DFT results

formula & space group & case & theory & remark & energy of the lowest-lying plasmon mode for the most conducting or the mean polarization [eV] \\
\hline
CaCu3Zn2 & Cccm & - & r²SCAN, for the best-conducting or the mean polarisation & - & 12.18 \\
Li5Hg2Bi5 & P4mm & - & r²SCAN+rVV10, for the best-conducting or the mean polarisation & - & 11.98 \\
SnAuLi & P63/mmc, hexagonal & - & r²SCAN+rVV10, for the best-conducting or the mean polarisation & - & 9.79 \\
Sn4InLi & P4/mmm, tetragonal & - & r²SCAN, for the best-conducting or the mean polarisation & - & 12.93 \\
AlTi4N3 & P63/mmc & - & r²SCAN, for the best-conducting or the mean polarisation & above a zero of ε1 at 1.24 eV that is too damped to count & 13.58 \\
cubic perovskite NbSrO3 & Pm-3m, cubic & wavelength: 633, thickness: 10 & PBE, for the best-conducting or the mean polarisation & - & 2.09 \\
AlIrSi & F-43m, cubic & - & r²SCAN, for the best-conducting or the mean polarisation & above a zero of ε1 at 2.45 eV that is too damped to count & 21.18 \\
Li2Cd3PbBi4 & P4/mmm & - & r²SCAN, for the best-conducting or the mean polarisation & - & 12.27 \\
Mg2RbSb2 & I4/mmm, tetragonal & - & r²SCAN, for the best-conducting or the mean polarisation & above a zero of ε1 at 0.82 eV that is too damped to count & 3.84 \\
MgBiBa2O6 & Fm-3m, cubic & - & r²SCAN, for the best-conducting or the mean polarisation & - & 1.23 \\
Sc3CdC & Pm-3m & - & r²SCAN, for the best-conducting or the mean polarisation & - & 7.43 \\
LiHfCu4 & F-43m & - & r²SCAN, for the best-conducting or the mean polarisation & - & 9.58 \\